DFT results

| Crystal | Symmetry | System | Theory | Remark | Result |
|---|---|---|---|---|---|
| cubic Cr4TaTi | F-43m, no. 216 | neutral Ti vacancy, 24-atom cell | optPBE-vdW | - | density of states within about 0.4 eV of the Fermi level 0.842 states/eV per atom |
| tetragonal Nb3Ti | P4/mmm, no. 123 | Sc substituting for Nb (next to 4 Nb and 4 Ti), 16.7% Sc | rVV10 | - | density of states within about 0.4 eV of the Fermi level 1.543 states/eV per atom |
| hexagonal SnInSc4C2 | P-6m2, no. 187 | - | r2SCAN+D3(BJ)-ATM+SOC | - | density of states within about 0.4 eV of the Fermi level 0.360 states/eV per atom |
| orthorhombic MoNbS2Se2 | Pmm2, no. 25 | neutral S vacancy (next to 2 Mo and 1 Nb), 24-atom cell | HSE06+D3(BJ) | - | density of states within about 0.4 eV of the Fermi level 0.303 states/eV per atom |
| CaPt2Zn | C2/m | - | r²SCAN | - | density of states within about 0.4 eV of the Fermi level 0.347 states/eV per atom |
| tetragonal ZnRu2O6 | P42/mnm, no. 136 | Ir substituting for Ru, 1 in 8 | rVV10 | doubtful: the average over energy may be far from the value at the Fermi level itself, and can even change the other way | density of states within about 0.4 eV of the Fermi level 0.587 states/eV per atom |
| Co11Pd3 | P3m1 | Ni substituting for Pd (site 3 of 3), 16.7% Ni | PBEsol | - | density of states within about 0.4 eV of the Fermi level 0.947 states/eV per atom; spin polarisation near the Fermi level -54.74 %; net spin moment of the cell 38.42 μB; largest spin moment on one atom 1.785 μB |
| Ni2Ge | P63/mmc | Cr substituting for Ge, 16.7% Cr | PBEsol | - | density of states within about 0.4 eV of the Fermi level 0.734 states/eV per atom; spin polarisation near the Fermi level 22.55 %; net spin moment of the cell 2.841 μB; largest spin moment on one atom 2.269 μB |